Sc2IrCu [Fm-3m]; r2SCAN; compression modulus 135 GPa
TiNi3Au2 [Cmmm]; PET-OMat-S (machine-learned potential); compression modulus 170 GPa
Rb5AgO2Te [P4/mmm], at the lattice parameters of Cs5AgO2Te; PBEsol; compression modulus 11 GPa
ScPd6Ge2 [P-62m], at the lattice parameters of ScPd6Sn2; r2SCAN; compression modulus 94 GPa
KTlBiH [P3m1], at the lattice parameters of KInBiH; PET-OMat-S (machine-learned potential); compression modulus 18 GPa
V3Ag2 [I4/mmm], on the lattice of Ti3Ag2; HSE06; compression modulus 50 GPa
ZrAu7 [Fm-3m]; PET-OMat-S (machine-learned potential); compression modulus 149 GPa
Mn2Ag [I4/mmm]; MACE-MPA-0 (machine-learned potential) (remark: not the ground state); compression modulus 79 GPa
Rb2Se5 [C2/m]; PET-MAD-S 1.6 (machine-learned potential); compression modulus 17 GPa
Al4W2Mo3 [P-3m1]; EAM (force field); compression modulus 171 GPa
RbCuF6 [R-3], on the lattice of CsCuF6; PBEsol; compression modulus 7 GPa
CdNiC2O6 [R-3]; SevenNet-0 (machine-learned potential); compression modulus 100 GPa
CoRu2Fe [P4/mmm]; PET-OMat-S (machine-learned potential); compression modulus 192 GPa
Na2CdSTe [P3m1]; PBEsol; compression modulus 28 GPa
Si5Ge6C [Pm]; PET-OMAD-S (machine-learned potential); compression modulus 83 GPa
PtCuSn6 [R-3]; PBEsol; compression modulus 70 GPa
HfTi2S2Se4 [P3m1], at the lattice parameters of HfZr2S2Se4; rev-vdW-DF2; compression modulus 20 GPa
Hg4Sn4S2Te5Se [P2/m]; PET-OMat-S (machine-learned potential); compression modulus 45 GPa
Rb3MnCl5 [I4/mcm], on the lattice of Cs3MnCl5; r2SCAN; compression modulus 7 GPa
Cs2SbF6 [Fm-3m]; r2SCAN; compression modulus 15 GPa
GaBN2 [R3m]; r2SCAN; compression modulus 251 GPa
Cu6In2SnSb [P-6m2]; PET-OMat-S (machine-learned potential); compression modulus 80 GPa
Y2Al3 [Cmcm]; PBEsol; compression modulus 72 GPa
Rb2NaAuH6 [I4/mmm]; PBEsol; compression modulus 14 GPa
Cs2PtF5 [P4/mmm]; PET-MAD-S 1.6 (machine-learned potential); compression modulus 23 GPa
Ga3BAs4 [Cm]; r2SCAN; compression modulus 83 GPa
In4AlP2Sb3 [Imm2]; r2SCAN; compression modulus 55 GPa
TaTi2 [Cmmm]; SevenNet-l3i5 (machine-learned potential) (remark: doubtful: it relaxed to a cell whose proportions differ from the given one's by over 8%); compression modulus 128 GPa
V3Cr2Al [P4/mmm]; PET-OMat-S (machine-learned potential); compression modulus 177 GPa
CrZr2NbN4 [C2/m]; MACE-MPA-0 (machine-learned potential); compression modulus 218 GPa
MnAl6Sn2 [P-62m]; r2SCAN; compression modulus 71 GPa
WNi4Al [F-43m]; MACE-MPA-0 (machine-learned potential); compression modulus 214 GPa